Relaxed structures from a DFT study of ZrCp(NMe2)3 adsorbed on amorphous HfO2 with 6.7 F per nm²

They can include metastable forms and reference structures, such as a clean host or a free molecule. Learned potentials proposed many of the starting structures, and made any amorphous part.

A slab (C11F8H29Hf28N3O55Zr), relaxed in r2SCAN+rVV10 with the first 49 atoms held:
135
Lattice="11.0452 0 0 -0.3012 10.8186 0 0 0 37" pbc="T T F"
H 3.936 6.808 5
O 4.146 7.473 5.655
H 0.503 1.544 6.021
H 2.618 3.776 6.006
O 1.034 0.885 6.479
O 1.971 3.436 6.627
H 6.892 8.544 6.691
O 1.544 9.102 6.869
O 9.528 8.735 7.066
Hf 3.057 7.979 7.209
H 4.377 10.627 7.22
O 2.018 6.307 7.3
O 4.565 9.685 7.311
O 6.901 8.257 7.61
Hf -0.088 9.996 7.559
O 10.165 4.413 7.75
Hf 2.333 1.742 7.914
O 4.261 1.958 7.916
Hf 1.026 4.792 7.981
H 6.879 6.044 7.958
O 9.872 0.572 8.287
O 6.962 5.309 8.578
O 7.571 2.533 8.751
Hf 8.725 8.243 8.782
O 1.72 0.124 8.932
Hf 5.617 9.168 9.042
O 1.548 3.061 9.13
Hf 8.717 4.309 9.109
O 3.958 7.954 9.117
Hf 5.618 2.347 9.356
O 9.403 6.454 9.389
O 10.53 9.066 9.431
O 5.564 0.263 9.567
Hf 8.797 1.012 9.78
O 7.66 9.826 9.836
O 0.983 5.385 9.872
O 5.046 4.194 9.951
O 6.887 7.56 9.973
O 9.74 2.813 10.215
Hf 6.206 5.764 10.69
O 1.466 8.172 10.661
Hf 0.733 10.249 10.7
Hf -0.152 6.857 10.828
Hf 0.517 3.438 10.92
O 7.726 4.499 10.956
O 4.279 2.079 11.061
O 6.846 1.814 11.203
Hf 3.387 7.977 11.179
O 5.192 9.052 11.168
O 9.96 0.174 11.245
O 0.986 1.495 11.334
O 4.184 6.146 11.368
O 10.293 5.046 11.597
O 2.788 10.196 11.585
Hf 5.172 0.312 11.678
Hf 4.035 3.947 11.824
O 9.4 8.11 11.807
Hf 7.377 8.736 11.755
O 2.053 4.105 12.176
O 6.846 6.857 12.389
Hf 7.366 3.169 12.612
O 6.701 10.469 12.577
O 5.77 4.39 12.68
O 0.417 9.878 12.71
O 0.399 6.851 12.925
Hf 10.739 1.068 12.959
O -0.048 3.151 13.214
O 2.96 8.09 13.237
O 8.808 1.798 13.289
O 4.44 0.13 13.593
O 3.79 2.751 13.583
Hf 10.296 5.125 13.577
O 8.308 4.752 13.708
Hf 10.123 8.593 13.744
Hf 2.216 10.106 13.723
O 7.9 8.657 13.919
O 1.516 1.191 13.987
O 6.428 1.887 14.145
Hf 1.906 3.294 14.108
Hf 7.499 6.615 14.229
Hf 7.891 0.273 14.271
O 9.565 10.502 14.295
O 3.289 5.212 14.374
Hf 1.881 6.857 14.398
O 9.494 6.801 14.628
F 5.47 7.144 14.741
O 0.831 5.018 14.845
O 0.927 8.6 14.871
Hf 4.607 1.587 15.008
H 8.319 3.293 15.341
F 2.863 10.802 15.594
H 10.575 1.879 15.738
Hf 4.62 5.553 15.746
F 6.178 10.617 15.724
F 5.113 3.581 15.79
F 6.754 5.501 15.847
F 2.757 2.66 15.88
F 3.16 7.094 16.065
C 8.192 2.865 16.334
N 8.598 1.453 16.374
H 7.658 7.687 16.507
H 10.398 0.358 16.601
C 10.046 1.386 16.566
H 7.131 2.997 16.578
H 6.098 8.537 16.621
H 4.395 9.827 16.904
H 8.776 3.47 17.034
C 6.995 8.271 17.173
N 5.033 1.087 17.355
H 10.349 1.91 17.482
H 9.526 8.375 17.478
F 4.35 5.409 17.642
N 7.715 9.427 17.647
Zr 7.209 0.535 17.746
C 4.348 10.524 17.734
H 3.187 1.923 17.954
H 4.545 3.041 18.031
H 6.726 7.58 17.988
H 3.33 10.492 18.128
C 4.248 2.009 18.202
C 8.969 8.967 18.219
H 9.612 9.791 18.513
H 4.983 10.116 18.556
H 8.873 3.072 18.999
H 8.811 8.317 19.094
H 4.356 1.785 19.267
C 8.314 2.233 19.379
H 6.257 3.046 19.526
H 9.881 0.683 19.602
C 8.847 0.968 19.702
C 6.938 2.223 19.667
C 7.799 0.168 20.204
C 6.617 0.941 20.179
H 5.646 0.612 20.516
H 7.58 9.963 20.536

A slab (C11F8H29Hf28N3O55Zr), relaxed in r2SCAN+rVV10 with the first 49 atoms held:
135
Lattice="11.0452 0 0 -0.3012 10.8186 0 0 0 37" pbc="T T F"
H 3.936 6.808 5
O 4.146 7.473 5.655
H 0.503 1.544 6.021
H 2.618 3.776 6.006
O 1.034 0.885 6.479
O 1.971 3.436 6.627
H 6.892 8.544 6.691
O 1.544 9.102 6.869
O 9.528 8.735 7.066
Hf 3.057 7.979 7.209
H 4.377 10.627 7.22
O 2.018 6.307 7.3
O 4.565 9.685 7.311
O 6.901 8.257 7.61
Hf -0.088 9.996 7.559
O 10.165 4.413 7.75
Hf 2.333 1.742 7.914
O 4.261 1.958 7.916
Hf 1.026 4.792 7.981
H 6.879 6.044 7.958
O 9.872 0.572 8.287
O 6.962 5.309 8.578
O 7.571 2.533 8.751
Hf 8.725 8.243 8.782
O 1.72 0.124 8.932
Hf 5.617 9.168 9.042
O 1.548 3.061 9.13
Hf 8.717 4.309 9.109
O 3.958 7.954 9.117
Hf 5.618 2.347 9.356
O 9.403 6.454 9.389
O 10.53 9.066 9.431
O 5.564 0.263 9.567
Hf 8.797 1.012 9.78
O 7.66 9.826 9.836
O 0.983 5.385 9.872
O 5.046 4.194 9.951
O 6.887 7.56 9.973
O 9.74 2.813 10.215
Hf 6.206 5.764 10.69
O 1.466 8.172 10.661
Hf 0.733 10.249 10.7
Hf -0.152 6.857 10.828
Hf 0.517 3.438 10.92
O 7.726 4.499 10.956
O 4.279 2.079 11.061
O 6.846 1.814 11.203
Hf 3.387 7.977 11.179
O 5.192 9.052 11.168
O 9.949 0.182 11.255
O 0.981 1.494 11.353
O 4.177 6.145 11.36
O 10.291 5.042 11.602
O 2.755 10.17 11.577
Hf 5.215 0.322 11.657
Hf 4.032 3.958 11.805
O 9.398 8.116 11.821
Hf 7.372 8.736 11.783
O 2.047 4.114 12.19
O 6.844 6.845 12.395
Hf 7.382 3.189 12.604
O 5.772 4.408 12.649
O 6.686 10.457 12.634
O 0.399 9.884 12.724
O 0.405 6.843 12.931
Hf 10.719 1.051 12.977
O -0.043 3.137 13.221
O 2.979 8.086 13.242
O 8.793 1.787 13.31
O 4.376 0.197 13.502
O 3.789 2.769 13.548
Hf 10.304 5.117 13.585
O 8.319 4.716 13.746
Hf 2.215 10.102 13.716
Hf 10.105 8.595 13.763
O 7.888 8.604 13.94
O 1.512 1.17 14.033
O 6.421 1.99 14.066
Hf 1.906 3.292 14.116
Hf 7.488 6.577 14.237
O 9.517 10.499 14.331
Hf 7.822 0.353 14.355
O 3.304 5.19 14.417
Hf 1.901 6.849 14.394
O 9.496 6.782 14.631
O 0.841 5.003 14.85
F 5.49 7.138 14.812
Hf 4.608 1.601 14.912
O 0.942 8.598 14.861
H 9.332 2.983 15.499
F 6.106 0.085 15.594
F 3.028 10.786 15.627
H 10.524 1.684 15.76
Hf 4.62 5.532 15.812
F 2.812 2.583 15.875
F 5.095 3.536 15.859
F 6.757 5.486 15.885
F 3.144 7.083 16.076
H 6.907 8.919 16.102
C 9.66 2.196 16.19
N 8.557 1.247 16.444
H 7.138 2.833 16.447
H 1.381 0.439 16.806
H 9.132 7.58 16.86
C 7.512 2.053 17.114
H 9.981 2.697 17.114
C 7.299 8.829 17.102
H 1.391 8.81 17.217
H 6.671 1.426 17.418
C 8.443 8.105 17.507
F 4.257 5.373 17.677
C 0.89 0.379 17.781
H 0.269 1.276 17.905
N -0.203 9.979 17.927
H 7.909 2.552 18.006
H 0.083 7.897 17.976
C 0.659 8.82 18.028
Zr 8.92 10.565 18.046
C 6.694 9.382 18.259
H 5.791 9.974 18.265
H 1.663 0.438 18.56
C 8.547 8.215 18.914
H 1.208 8.832 18.98
C 7.463 8.995 19.378
H 9.327 7.79 19.528
N 9.212 0.901 19.758
H 7.11 1.123 19.765
H 0.212 0.736 20.24
C 7.978 1.321 20.396
H 7.268 9.259 20.406
H 7.987 2.398 20.611
C 10.323 1.089 20.673
H 10.446 2.15 20.933
H 7.823 0.799 21.353
H 10.16 0.542 21.614
